Simulation summary

Calculations on the niobium tungsten oxide NbWO4 (Pmn2_1) ([100], [001] shear strain component = +3%) with DFT-PBEsol yield a theoretical bandgap energy of 0.00 eV.

Calculations on Bi4S3Te3 (P2/m) with r2SCAN+D3(BJ) yield an electron band mass of 0.29 m0.